Calculated properties

Q: What does PBEsol give for trigonal Al5GaP6 in P31m, No. 157?
A: The mixing enthalpy with respect to P63mc GaP and P63mc AlP is 1.331 meV per atom.